## MgHgZnTe3 (Imm2), (100) surface, 4.5 Å film
HSE06@PBE results
IP: 5.71 eV

## cubic Al3GaN4 (Pm-3m), point defect S_N (next to 6 Al), 1 out of 16
r²SCAN results
remark: doubtful
net spin magnetic moment per cell: 0.344 Bohr magnetons
maximum atom-resolved spin moment: 0.021 Bohr magnetons

## rhombohedral GaAl3O6 (R3), point defect Li_i[0], 40-atom supercell, referenced to the pure elements
MACE-MPA-0 (machine-learned potential) results
E_form: 0.31 eV

## dhcp cobalt (P6_3/mmc)
rSCAN results
N(E) within ~0.2 eV of E_F: 0.689 states/eV per atom
spin polarization near the Fermi level: -63.28 %
maximum atom-resolved spin moment: 1.899 Bohr magnetons
experiment: Co (phase not stated): ordered moment 1.71 μB (for Co, spin moment, 3d plus 4s, neutron diffraction)

## rhombohedral ScAl5N6 (R3), point defect V_N[0] (site 2 of 4), simulation box of 24 atoms
HSE06 results
calculated maximum bandgap in the neighbourhood of the Fermi energy: 1.521 eV
calculated energy of the lowest unoccupied state relative to the highest occupied state: 0.581 eV
net spin magnetic moment per cell: 0.999 Bohr magnetons
maximum atom-resolved spin moment: 0.277 Bohr magnetons

## orthorhombic SnSi5(010) surface (Imm2), H-terminated 5.9 Å slab
HSE06@PBE results
IP: 4.68 eV

## LiFe6Ge4 (R-3m)
PBEsol results
E_f: -0.22 eV per atom

## monoclinic GeSiO4 (Pc)
PBEsol results
unit-cell edge length a: 5.044 angstrom
length of lattice vector b: 7.073 angstrom
unit-cell edge length c: 5.156 angstrom
mass density: 2.974 g/cm³
mean nearest-neighbour (NN) spacing: 1.665 angstrom
angle between the a and c axes of the conventional cell: 90.54 degrees

## zinc-blende HfC (F-43m)
LDA results
remark: doubtful: it includes the strain energy of another functional's geometry
E_f: -0.31 eV per atom
experiment: HfC (Fm-3m): formation enthalpy -52.3 kcal/mol (298 K)

## FePd (R-3m), (11-20) surface, 6.8 Å film
PBEsol results
N(E) within ~0.2 eV of E_F: 0.984 states/eV per atom
spin polarization near the Fermi level: -58.65 %
maximum atom-resolved spin moment: 3.182 Bohr magnetons

## tetragonal Li2PtH4 (I4/mmm), point defect V_Li[0], 28-atom supercell, referenced to the pure elements
LAK results
remark: doubtful: it includes the strain energy of another functional's geometry
E_form: 3.77 eV

## trigonal Zn4S3Se (P3m1), point defect V_Zn[0] (site 4 of 4), 32-atom supercell, referenced to the pure elements
PBE results
E_form: 3.86 eV